Simulation summary

[PBE+U] NbV3Li3O8 (space group R-3m, rhombohedral) (remark: not the ground state): net magnetization = 0.47 μB per atom
[DFT-PBEsol] InAg (space group P4/mmm, tetragonal), -0.5% biaxial strain parallel to (100): frequency of the lowest Γ-point optical mode (negative values denote imaginary frequencies) = 77.88 cm^-1
[RPBE] Ti3HfO8 (space group C2/m, monoclinic): theoretical minimum direct energy gap = 1.927 eV
[DFT-PBEsol] Zn2NiTi (space group Fm-3m, cubic): DOS within ~0.2 eV of E_F = 0.506 states/eV per atom, mean Fermi velocity ⟨v_F⟩ = 2.894 10⁵ m/s
[DFT-HSE06] ScInAl2O6 (space group R3), -1% biaxial strain in the (11-20) plane: theoretical bandgap = 5.24 eV
[DFT-PBE] CrRb2F6 (space group Fm-3m, cubic), +2% biaxial strain parallel to (001): electron spin polarization in an energy window around E_F = 100 %, largest atomic spin magnetic moment = 1.879 μ_B, strain energy per atom = 1.277 meV/atom, average in-plane normal stress (+ tensile, − compressive) = 0.531 GPa
[revPBE] Cu2SrSb2 (space group P-3m1, trigonal): DOS within ~0.2 eV of E_F = 0.496 states/eV per atom
[PET-OMat-S (machine-learned potential)] Al2Mg (space group Fmmm, orthorhombic): volume per atom = 18.2 Å³/atom
[GFN1-xTB (tight binding)] GaB3N2P2 (space group Cm, monoclinic), +2% biaxial strain parallel to (001): DOS within ~0.4 eV of E_F = 0.119 states/eV per atom
[HSE06@PBE] Mg3Cd5Te8 (space group Pm): theoretical minimum direct energy gap = 1.831 eV
[DFT-PBE] Mo2V10Sm (space group Immm, orthorhombic): a = 5.117 Å, b-axis length = 8.828 Å, c = 8.902 Å
[DFT-r2SCAN] Cr2FeF9 (space group Cmcm): net magnetization = 0.00 μB per atom